DFT results

r2SCAN predicts that NaGdTiO4 (space group P4/nmm, tetragonal) has an electric field gradient (EFG) Vzz at sodium nuclei of -0.32 ×10²¹ V/m², a sodium electric field gradient (EFG) asymmetry parameter of 0.00, a Na quadrupolar coupling constant CQ (absolute value) of 0.812 MHz, a maximum sodium nuclear quadrupole resonance (NQR) frequency of 0.406 MHz, an electric field gradient (EFG) Vzz at gadolinium nuclei of -21.7 ×10²¹ V/m² and a gadolinium electric field gradient (EFG) asymmetry parameter of 0.00.
r²SCAN+rVV10 predicts that TlUTiTe5 (space group Pmma, orthorhombic) has an electric field gradient (EFG) Vzz at thallium nuclei of -5.21 ×10²¹ V/m², a thallium electric field gradient (EFG) asymmetry parameter of 0.64, an electric field gradient (EFG) Vzz at titanium nuclei of -3.02 ×10²¹ V/m², a titanium electric field gradient (EFG) asymmetry parameter of 0.11, a Ti quadrupolar coupling constant CQ (absolute value) of 18.0 MHz and a maximum titanium nuclear quadrupole resonance (NQR) frequency of 3.85 MHz.
r2SCAN gives Ca2Pd2ZnGa (space group Ibam) an electric field gradient (EFG) Vzz at gallium nuclei of -3.23 ×10²¹ V/m², a gallium electric field gradient (EFG) asymmetry parameter of 0.05, a Ga quadrupolar coupling constant CQ (absolute value) of 13.4 MHz and a maximum gallium nuclear quadrupole resonance (NQR) frequency of 6.69 MHz.
r²SCAN+rVV10 predicts that K2Ni(C4O2S2)2·2H2O (space group P2_1/c, monoclinic) has an electric field gradient (EFG) Vzz at potassium nuclei of 2.27 ×10²¹ V/m², a potassium electric field gradient (EFG) asymmetry parameter of 0.85, a K quadrupolar coupling constant CQ (absolute value) of 3.31 MHz, a maximum potassium nuclear quadrupole resonance (NQR) frequency of 1.84 MHz, an electric field gradient (EFG) Vzz at nickel nuclei of -18.3 ×10²¹ V/m² and a nickel electric field gradient (EFG) asymmetry parameter of 0.41.
r2SCAN gives Sr2Pd3GaSi4 (space group P-4m2) an electric field gradient (EFG) Vzz at strontium nuclei of 2.98 ×10²¹ V/m², a strontium electric field gradient (EFG) asymmetry parameter of 0.67, a Sr quadrupolar coupling constant CQ (absolute value) of 21.9 MHz, a maximum strontium nuclear quadrupole resonance (NQR) frequency of 3.52 MHz, an electric field gradient (EFG) Vzz at gallium nuclei of -4.60 ×10²¹ V/m² and a gallium electric field gradient (EFG) asymmetry parameter of 0.00.
r2SCAN gives YNi2Pt3 (space group P6/mmm) an electric field gradient (EFG) Vzz at yttrium nuclei of 5.55 ×10²¹ V/m², an yttrium electric field gradient (EFG) asymmetry parameter of 0.00, an electric field gradient (EFG) Vzz at nickel nuclei of 1.35 ×10²¹ V/m², a nickel electric field gradient (EFG) asymmetry parameter of 0.00, a Ni quadrupolar coupling constant CQ (absolute value) of 5.29 MHz and a maximum nickel nuclear quadrupole resonance (NQR) frequency of 2.65 MHz.
r²SCAN+rVV10 predicts that Ba6Pb2NF (space group Fm-3m, cubic) has an electric field gradient (EFG) Vzz at fluorine nuclei of 0.00 ×10²¹ V/m².
r2SCAN predicts that Sc3Ru3GeSi2 (space group P-62m, hexagonal) has an electric field gradient (EFG) Vzz at silicon nuclei of 2.05 ×10²¹ V/m² and a silicon electric field gradient (EFG) asymmetry parameter of 0.00.
r2SCAN predicts that Eu2ZnVO2S2 (space group P3m1, trigonal) has an electric field gradient (EFG) Vzz at zinc nuclei of -6.62 ×10²¹ V/m², a zinc electric field gradient (EFG) asymmetry parameter of 0.00, a Zn quadrupolar coupling constant CQ (absolute value) of 19.5 MHz, a maximum zinc nuclear quadrupole resonance (NQR) frequency of 5.86 MHz, an electric field gradient (EFG) Vzz at vanadium nuclei of -5.69 ×10²¹ V/m² and a vanadium electric field gradient (EFG) asymmetry parameter of 0.00.
r2SCAN predicts that BaMg2AgSi (space group I4mm) has an electric field gradient (EFG) Vzz at barium nuclei of 9.02 ×10²¹ V/m², a barium electric field gradient (EFG) asymmetry parameter of 0.00, a Ba quadrupolar coupling constant CQ (absolute value) of 51.5 MHz, a maximum barium nuclear quadrupole resonance (NQR) frequency of 25.7 MHz, an electric field gradient (EFG) Vzz at magnesium nuclei of 0.91 ×10²¹ V/m² and a magnesium electric field gradient (EFG) asymmetry parameter of 0.74.
r²SCAN+rVV10 gives Li2BaGeTeS3 (space group Cm, monoclinic) an electric field gradient (EFG) Vzz at tellurium nuclei of 49.1 ×10²¹ V/m² and a tellurium electric field gradient (EFG) asymmetry parameter of 0.03.
r2SCAN gives BeInAlS4 (space group I-4) an electric field gradient (EFG) Vzz at sulfur nuclei of -9.35 ×10²¹ V/m², a sulfur electric field gradient (EFG) asymmetry parameter of 0.61, a S quadrupolar coupling constant CQ (absolute value) of 15.7 MHz and a maximum sulfur nuclear quadrupole resonance (NQR) frequency of 8.31 MHz.
r2SCAN predicts that SrZrZn4 (space group P6/mmm, hexagonal) has an electric field gradient (EFG) Vzz at strontium nuclei of -8.28 ×10²¹ V/m², a strontium electric field gradient (EFG) asymmetry parameter of 0.00, a Sr quadrupolar coupling constant CQ (absolute value) of 61.0 MHz, a maximum strontium nuclear quadrupole resonance (NQR) frequency of 10.2 MHz, an electric field gradient (EFG) Vzz at zirconium nuclei of 0.94 ×10²¹ V/m² and a zirconium electric field gradient (EFG) asymmetry parameter of 0.00.
r²SCAN+rVV10 predicts that K2ZnPo2 (space group Ibam) has an electric field gradient (EFG) Vzz at potassium nuclei of 0.76 ×10²¹ V/m², a potassium electric field gradient (EFG) asymmetry parameter of 0.82, a K quadrupolar coupling constant CQ (absolute value) of 1.11 MHz, a maximum potassium nuclear quadrupole resonance (NQR) frequency of 0.616 MHz, an electric field gradient (EFG) Vzz at zinc nuclei of 0.45 ×10²¹ V/m² and a zinc electric field gradient (EFG) asymmetry parameter of 0.39.
r2SCAN gives YRhPd2Ga4 (space group R-3m, rhombohedral) an electric field gradient (EFG) Vzz at yttrium nuclei of 2.36 ×10²¹ V/m², an yttrium electric field gradient (EFG) asymmetry parameter of 0.00, an electric field gradient (EFG) Vzz at palladium nuclei of -1.19 ×10²¹ V/m², a palladium electric field gradient (EFG) asymmetry parameter of 0.00, a Pd quadrupolar coupling constant CQ (absolute value) of 19.0 MHz and a maximum palladium nuclear quadrupole resonance (NQR) frequency of 5.71 MHz.
r2SCAN gives Zr2Co3 (space group Cmce, orthorhombic) an electric field gradient (EFG) Vzz at zirconium nuclei of -2.21 ×10²¹ V/m², a zirconium electric field gradient (EFG) asymmetry parameter of 0.65, a Zr quadrupolar coupling constant CQ (absolute value) of 9.42 MHz and a maximum zirconium nuclear quadrupole resonance (NQR) frequency of 2.64 MHz.